At the CHGNet 0.3.0 (machine-learned potential) level, yttrium cobaltite (space group R-3c) shows a volume per atom of 10.7 Å³ per atom.
At the PET-OMat-S (machine-learned potential) level, Ca2Mg4AsBi3 (space group P3m1) shows a bulk modulus of 39 GPa.